First-principles data

BiSe in P63mc
functional: MACE-MPA-0 (machine-learned potential)
remark: doubtful: it includes the strain energy of another functional's geometry
ΔE relative to P-3m1: 297.5 meV per atom